Calculated properties

At the r2SCAN level, a (001)-oriented surface of Fe5B2P (I4/mcm, tetragonal) shows a *COOH adsorption energy ΔE from r2SCAN of -0.99 eV, a *HCOO adsorption energy ΔE from r2SCAN of -1.53 eV and an E_ads(COOH) − E_ads(HCOO) (r2SCAN) of 0.547 eV.
At the r2SCAN level, a (0001)-oriented surface of Sc2Fe3Si (P63/mmc, hexagonal) shows a *COOH adsorption energy ΔE from r2SCAN of -2.81 eV, a *HCOO adsorption energy ΔE from r2SCAN of -3.67 eV and an E_ads(COOH) − E_ads(HCOO) (r2SCAN) of 0.864 eV.
According to r2SCAN, a (001)-oriented surface of La2Au5Sn3 (C2/c, monoclinic) has a *COOH adsorption energy ΔE from r2SCAN of -1.44 eV, a *HCOO adsorption energy ΔE from r2SCAN of -2.91 eV and an E_ads(COOH) − E_ads(HCOO) (r2SCAN) of 1.475 eV.
According to r2SCAN, a (110)-oriented surface of SrAu6 (I4/mmm, tetragonal) has a *COOH adsorption energy ΔE from r2SCAN of -1.36 eV, a *HCOO adsorption energy ΔE from r2SCAN of -2.25 eV and an E_ads(COOH) − E_ads(HCOO) (r2SCAN) of 0.894 eV.
According to r2SCAN, the (11-20) surface of Fe7Co2 (P-3m1) has a *COOH adsorption energy ΔE from r2SCAN of -1.87 eV, a *HCOO adsorption energy ΔE from r2SCAN of -2.29 eV and an E_ads(COOH) − E_ads(HCOO) (r2SCAN) of 0.417 eV.
According to r2SCAN, a (010)-oriented surface of MgNi2O3(O2) (Cmcm, orthorhombic) has a *COOH adsorption energy ΔE from r2SCAN of -1.61 eV, a *HCOO adsorption energy ΔE from r2SCAN of -1.92 eV and an E_ads(COOH) − E_ads(HCOO) (r2SCAN) of 0.31 eV.
According to r2SCAN, Rb2Au12Sn7 (P-6, hexagonal) (slab: large) has a *COOH adsorption energy ΔE from r2SCAN of -1.13 eV and an E_ads(COOH) − E_ads(HCOO) (r2SCAN) of 0.977 eV.
According to r2SCAN, a (111)-oriented surface of L12 Cu3Au (Pm-3m, cubic) has a *COOH adsorption energy ΔE from r2SCAN of -0.64 eV, a *HCOO adsorption energy ΔE from r2SCAN of -1.34 eV and an E_ads(COOH) − E_ads(HCOO) (r2SCAN) of 0.7 eV.
According to r2SCAN, a (151)-oriented surface of U3Fe2Ge7 (Cmmm, orthorhombic) has a *COOH adsorption energy ΔE from r2SCAN of -1.87 eV, a *HCOO adsorption energy ΔE from r2SCAN of -3.03 eV and an E_ads(COOH) − E_ads(HCOO) (r2SCAN) of 1.163 eV.
According to r2SCAN, a (011)-oriented surface of YMgCo2Ni2 (Imm2, orthorhombic) has a *COOH adsorption energy ΔE from r2SCAN of -3.13 eV, a *HCOO adsorption energy ΔE from r2SCAN of -4.17 eV and an E_ads(COOH) − E_ads(HCOO) (r2SCAN) of 1.041 eV.
According to r2SCAN, a (02-21)-oriented surface of LaMg2Ni9 (R-3m, rhombohedral) has a *COOH adsorption energy ΔE from r2SCAN of -2.65 eV, a *HCOO adsorption energy ΔE from r2SCAN of -3.14 eV and an E_ads(COOH) − E_ads(HCOO) (r2SCAN) of 0.494 eV.
At the r2SCAN level, a (100)-oriented surface of ullmannite NiSbS shows a *COOH adsorption energy ΔE from r2SCAN of -0.44 eV, a *HCOO adsorption energy ΔE from r2SCAN of -0.92 eV and an E_ads(COOH) − E_ads(HCOO) (r2SCAN) of 0.487 eV.
At the r2SCAN level, a (201)-oriented surface of Ni3O4 (Cmmm, orthorhombic) shows a *COOH adsorption energy ΔE from r2SCAN of -2.70 eV, a *HCOO adsorption energy ΔE from r2SCAN of -0.98 eV and an E_ads(COOH) − E_ads(HCOO) (r2SCAN) of -1.724 eV.
According to r2SCAN, the (01-12) surface of Ni2O3 (R-3c) has a *COOH adsorption energy ΔE from r2SCAN of -2.39 eV, a *HCOO adsorption energy ΔE from r2SCAN of -0.88 eV and an E_ads(COOH) − E_ads(HCOO) (r2SCAN) of -1.507 eV.
According to r2SCAN, a (100)-oriented surface of Au5Ga2 (Pnma, orthorhombic) (slab: large) has a *COOH adsorption energy ΔE from r2SCAN of -0.89 eV, a *HCOO adsorption energy ΔE from r2SCAN of -1.80 eV and an E_ads(COOH) − E_ads(HCOO) (r2SCAN) of 0.911 eV.
At the r2SCAN level, a (110)-oriented surface of SrAu5Cd (I-4m2, tetragonal) shows a *COOH adsorption energy ΔE from r2SCAN of -1.35 eV, a *HCOO adsorption energy ΔE from r2SCAN of -2.29 eV and an E_ads(COOH) − E_ads(HCOO) (r2SCAN) of 0.941 eV.